DFT results

- the gas-phase reaction P(tBu)Cl2 → PCl2 + tBu: PBE0-D3(BJ) bond dissociation enthalpy at 298 K 254.0 kJ/mol, ΔS(298 K, 1 bar) for the reaction 203 J/(mol K)
- gas-phase reaction Ti(NMe2)3(OH) → Ti(NMe2)3 + OH: ωB97M-V//PBE0-D3(BJ) (remark: not checked against measurements) bond dissociation enthalpy at 298 K 471.9 kJ/mol, Gibbs free energy of reaction at 298 K and 1 bar 431 kJ/mol, Gibbs free energy of reaction at 500 K and 1 bar 402 kJ/mol, Gibbs free energy of reaction at 700 K and 1 bar 374 kJ/mol
- gas-phase reaction Ir(C5Me5)(cod) → Ir(cod) + C5Me5, cod: 1,5-cyclooctadiene: r2SCAN-D4//PBE0-D3(BJ) (remark: not checked against measurements) bond dissociation enthalpy at 298 K 444.6 kJ/mol
- gas-phase reaction CaBr2 → CaBr + Br: PBE0-D3(BJ) (remark: not checked against measurements) bond dissociation enthalpy at 298 K 418.8 kJ/mol, ΔS(298 K, 1 bar) for the reaction 121 J/(mol K)
- the gas-phase reaction ReCp(CO)2(PMe3) → ReCp(CO)2 + PMe3: CCSD(T)//PBE0-D3(BJ) (remark: not checked against measurements) bond dissociation enthalpy at 298 K 296.1 kJ/mol
- gas-phase reaction La(NCO)3 → La(NCO)2 + NCO: r2SCAN-D4//PBE0-D3(BJ) (remark: not checked against measurements) bond dissociation enthalpy at 298 K 492.8 kJ/mol
- gas-phase reaction WCl(OiPr)5 → WCl(OiPr)4 + OiPr: ωB97M-V//PBE0-D3(BJ) (remark: not checked against measurements) bond dissociation enthalpy at 298 K 307.8 kJ/mol, Gibbs free energy of reaction at 298 K and 1 bar 243 kJ/mol, Gibbs free energy of reaction at 500 K and 1 bar 197 kJ/mol, Gibbs free energy of reaction at 700 K and 1 bar 152 kJ/mol
- gas-phase reaction ZnEt2(NMe3) → ZnEt2 + NMe3: r2SCAN-D4//PBE0-D3(BJ) (remark: not checked against measurements) bond dissociation enthalpy at 298 K 42.4 kJ/mol
- gas-phase reaction GaMe3(thf) → GaMe3 + THF, thf: tetrahydrofuran: ωB97M-V//PBE0-D3(BJ) (remark: this method missed its lab check) bond dissociation enthalpy at 298 K 61.2 kJ/mol, Gibbs free energy of reaction at 298 K and 1 bar 12 kJ/mol, Gibbs free energy of reaction at 500 K and 1 bar -21 kJ/mol, Gibbs free energy of reaction at 700 K and 1 bar -53 kJ/mol
- gas-phase reaction Sn(GeH3)Cl3 → SnCl3 + GeH3: CCSD(T)//PBE0-D3(BJ) bond dissociation enthalpy at 298 K 263.4 kJ/mol
- the gas-phase reaction GeH3(SiH3) → GeH3 + SiH3: ωB97M(2)//PBE0-D3(BJ) bond dissociation enthalpy at 298 K 308.2 kJ/mol
- gas-phase reaction Ag(acnac) → Ag + acnac, acnac: 4-methylamino-3-penten-2-onato: PBE0-D3(BJ) (remark: not checked against measurements) bond dissociation enthalpy at 298 K 202.5 kJ/mol, ΔS(298 K, 1 bar) for the reaction 142 J/(mol K)
- gas-phase reaction InMe2(OMe) → InMe2 + OMe: r2SCAN-D4//PBE0-D3(BJ) (remark: not checked against measurements) bond dissociation enthalpy at 298 K 307.3 kJ/mol
- gas-phase reaction GeCl2(CO) → GeCl2 + CO: ωB97M-V//PBE0-D3(BJ) (remark: not checked against measurements; a ligand is only loosely held) bond dissociation enthalpy at 298 K 9.9 kJ/mol, Gibbs free energy of reaction at 298 K and 1 bar -25 kJ/mol, Gibbs free energy of reaction at 500 K and 1 bar -50 kJ/mol, Gibbs free energy of reaction at 700 K and 1 bar -76 kJ/mol
- gas-phase reaction InHEt2 → InEt2 + H: PBE0-D3(BJ) (remark: not checked against measurements) bond dissociation enthalpy at 298 K 281.1 kJ/mol, ΔS(298 K, 1 bar) for the reaction 115 J/(mol K)
- the gas-phase reaction TaCl5(CO) → TaCl5 + CO: PBE0-D3(BJ) (remark: not checked against measurements) bond dissociation enthalpy at 298 K 41.6 kJ/mol, ΔS(298 K, 1 bar) for the reaction 144 J/(mol K)
- gas-phase reaction TiMe → Ti + Me: r2SCAN-D4//PBE0-D3(BJ) (remark: a ground state's spin is unsure) bond dissociation enthalpy at 298 K 265.0 kJ/mol
- the gas-phase reaction SbCl3(NHMe2) → SbCl3 + HNMe2: r2SCAN-D4//PBE0-D3(BJ) (remark: not checked against measurements) bond dissociation enthalpy at 298 K 59.6 kJ/mol
- gas-phase reaction CrBr2 → CrBr + Br: r2SCAN-D4//PBE0-D3(BJ) bond dissociation enthalpy at 298 K 311.6 kJ/mol
- gas-phase reaction InMe2(NHEt) → InMe2 + NHEt: ωB97M(2)//PBE0-D3(BJ) (remark: not checked against measurements) bond dissociation enthalpy at 298 K 297.6 kJ/mol
- gas-phase reaction TeH(iPr) → TeH + iPr: CCSD(T)//PBE0-D3(BJ) (remark: spin-orbit coupling is treated only roughly) bond dissociation enthalpy at 298 K 210.3 kJ/mol
- gas-phase reaction PCl2Br → PCl2 + Br: PBE0-D3(BJ) bond dissociation enthalpy at 298 K 253.9 kJ/mol, ΔS(298 K, 1 bar) for the reaction 129 J/(mol K)
- gas-phase reaction AsH2(NHtBu) → AsH2 + NHtBu: ωB97M(2)//PBE0-D3(BJ) (remark: not checked against measurements) bond dissociation enthalpy at 298 K 256.1 kJ/mol
- gas-phase reaction Cu(acac)(SMe2) → Cu(acac) + Me2S, acac: acetylacetonato: r2SCAN-D4//PBE0-D3(BJ) (remark: this method missed its lab check) bond dissociation enthalpy at 298 K 150.5 kJ/mol
- gas-phase reaction InH → In + H: PBE0-D3(BJ) (remark: not checked against measurements; spin-orbit coupling is treated only roughly) bond dissociation enthalpy at 298 K 231.4 kJ/mol, ΔS(298 K, 1 bar) for the reaction 81 J/(mol K)
- gas-phase reaction In(OEt)3 → In(OEt)2 + OEt: PBE0-D3(BJ) (remark: not checked against measurements) bond dissociation enthalpy at 298 K 262.9 kJ/mol, ΔS(298 K, 1 bar) for the reaction 192 J/(mol K)
- gas-phase reaction Pt(CO)3(py) → Pt(CO)3 + pyridine, py: pyridine: PBE0-D3(BJ) (remark: not checked against measurements) bond dissociation enthalpy at 298 K 25.6 kJ/mol, ΔS(298 K, 1 bar) for the reaction 138 J/(mol K)
- gas-phase reaction TiCp2(OMe)2 → TiCp2(OMe) + OMe: ωB97M-V//PBE0-D3(BJ) (remark: not checked against measurements; unsure, as CCSD(T) disagrees) bond dissociation enthalpy at 298 K 258.7 kJ/mol, Gibbs free energy of reaction at 298 K and 1 bar 201 kJ/mol, Gibbs free energy of reaction at 500 K and 1 bar 163 kJ/mol, Gibbs free energy of reaction at 700 K and 1 bar 125 kJ/mol
- gas-phase reaction BiMe2Et → BiMe2 + Et: CCSD(T)//PBE0-D3(BJ) (remark: not checked against measurements) bond dissociation enthalpy at 298 K 203.6 kJ/mol
- gas-phase reaction Ti(NMe2)3(NSi2H6) → Ti(NMe2)3 + NSi2H6, NSi2H6: disilylamido: ωB97M-V//PBE0-D3(BJ) (remark: not checked against measurements; unsure, as CCSD(T) disagrees) bond dissociation enthalpy at 298 K 415.8 kJ/mol, Gibbs free energy of reaction at 298 K and 1 bar 357 kJ/mol, Gibbs free energy of reaction at 500 K and 1 bar 316 kJ/mol, Gibbs free energy of reaction at 700 K and 1 bar 277 kJ/mol
- the gas-phase reaction WCl5(NEtMe) → WCl5 + NEtMe: PBE0-D3(BJ) (remark: not checked against measurements; spin-orbit coupling is treated only roughly) bond dissociation enthalpy at 298 K 198.4 kJ/mol, ΔS(298 K, 1 bar) for the reaction 199 J/(mol K)
- gas-phase reaction Cr(C6H6)2 → Cr(C6H6) + C6H6: CCSD(T)//PBE0-D3(BJ) (remark: not checked against measurements) bond dissociation enthalpy at 298 K 334.8 kJ/mol